First-principles data

When Ge2SiC [Cm] is calculated with LDA, the E_f is 0.50 eV per atom.

When SnSrHf2O6 [P4/mmm] is calculated with revPBE (remark: doubtful: it includes the strain energy of another functional's geometry), the E_f is -2.74 eV per atom.

We ran MACE-MPA-0 (machine-learned potential) on SrLi9Co2 [P6/mmm] and found that its E_f is 0.25 eV per atom.

We ran RPBE on BaTiO3 [Amm2] and found that its E_f is -2.94 eV per atom. In experiments on BaTiO3 (P4mm), the formation enthalpy is -1659.8 kJ/mol (298 K).